{"formula": "BaNa4O3", "sg": "C2/m, No. 12", "xc": "r2SCAN meta-GGA", "calculated density [g/cm^3]": 3.61, "crystal binding energy relative to isolated atoms [eV atom⁻¹]": 3.51}
{"formula": "(0001)-oriented AsLaNi surface", "sg": "P-6m2, No. 187", "case": "NSP calculation", "xc": "DFT (PBE)", "electron work function [eV]": 1.99}